Calculated properties

One impact of a neutral 50 eV Ar atom on (101) α-cristobalite SiO2 with an OCH3 density of 4.9 nm⁻² (incident along the normal, on a line that passes 2.00 Å from H 1.9 Å above the top and 1.51 Å from H 0.6 Å above the top, slab at 0 K) was studied in r2SCAN molecular dynamics (remark: the slab is thin for this impact; one trajectory, not a mean), where its kinetic energy of all atoms neither sputtered nor reflected at the end of the run (279 fs) equals 5.50 eV, its potential energy change at the end of the simulation (279 fs) equals 8.56 eV and its dissipated energy E_diss from damping that mimics the surrounding solid (end of run, 279 fs) equals 36.04 eV.
One impact of a neutral 25 eV Ar atom on substrate-free single-layer h-BN (incident along the normal, aimed at a point 0.1 Å from the highest B atom, on a line that passes 0.10 Å from B at the top and 1.38 Å from N at the top, slab at 0 K) was studied in r2SCAN molecular dynamics (remark: one trajectory, not a mean), where its kinetic energy of all atoms neither sputtered nor reflected at the end of the run (194 fs) equals 10.55 eV, its potential energy change at the end of the simulation (194 fs) equals 11.78 eV and its dissipated energy E_diss from damping that mimics the surrounding solid (end of run, 194 fs) equals 1.87 eV.
Within r2SCAN molecular dynamics, one impact of a neutral 15 eV Ar atom on initially bare Si(100), with buckled dimers (p(2×2)), after adding 10.2 Cl per nm² (incident along the normal, aimed at a point 0.1 Å from the highest atom, which is Cl, on a line that passes 0.10 Å from Cl 1.0 Å above the top and 1.68 Å from Si at the top, slab at 0 K) (remark: one trajectory, not a mean) is found to have a kinetic energy of all atoms neither sputtered nor reflected at the end of the run (638 fs) of 2.96 eV, a potential energy change at the end of the simulation (638 fs) of 6.86 eV and a dissipated energy E_diss from damping that mimics the surrounding solid (end of run, 638 fs) of 5.01 eV.